Simulation summary

Task: estimate the DFT-r2SCAN result for RbY(SeO4)2 in P-3.
Answer: VB1–VB2 splitting 0.00 eV